TmCd in Pm-3m, on the lattice of TmZn by RPBE → average electron speed at the Fermi level 0.907 10⁵ m/s, spin polarisation near the Fermi level -86.87 %, largest single-site spin moment (m_max) 1.390 μ_B